DFT results

Formula	System	Functional	Remark	Quadrupole coupling C_Q of ¹⁷O [MHz]	Field-gradient asymmetry η
amorphous InGaZnO₄ cooled from the melt at 270 K/ps	O atom (bonded to 1 In, 1 Ga and 2 Zn; 3.64 Å from the defect) at an O vacancy holding two H (charge +2; as one H on metal and a hydroxyl; the missing O was bonded to 1 In, 1 Ga and 2 Zn; nearest metals Ga at 1.8 Å, Zn at 2.1 Å, In at 2.3 Å, Zn at 2.5 Å and Zn at 3.3 Å)	r2SCAN meta-GGA	such values missed their lab check; a learned potential made the glass	3.90	0.49